Calculated properties

crystal	space group	theory	formation energy from the elements [eV per atom]
Sn4AsSbBr2	No. 10	r2SCAN+rVV10+SOC	-0.31